According to r²SCAN on r²SCAN+rVV10 geometries, a C atom (in C4H13N2OSn; bonded to 3 H and N; one of 4 alike) of the adsorbed product of the step O-Sn(NMe2)3* + H2O → O-Sn(NMe2)2(OH)* + HNMe2 (earlier: Sn(NMe2)4 binds at O-H and loses NMe2 as HNMe2) on (-111)-oriented monoclinic HfO2 after surface hydroxylation (2.3 × 10¹⁴ terminal and 2.3 × 10¹⁴ bridging OH groups/cm²) (coverage 0.76 per nm²) (remark: the product may have lower forms) has a ground-state Bader charge of C of 0.47 e, a Bader charge on C in the core-hole state, including the charge of the hole of -0.74 e, a number of electrons gained by the adsorbate on core-hole formation from Bader analysis, which overestimates the charge transfer of 0.14 and a spread of the C 1s initial-state shifts across like atoms (highest minus lowest) of 0.34 eV.

According to r²SCAN on r²SCAN+rVV10 geometries, a C atom (in CHO2; bonded to H and 2 O) of reacted HCOOH (split into CHO2 (on In) and H (on O)) on In2O3(111) (bixbyite, fluorinated, bridging F at 3.4 nm⁻²) (coverage 0.56 per nm²) (remark: other products may be lower) has a ground-state Bader charge of C of 1.66 e.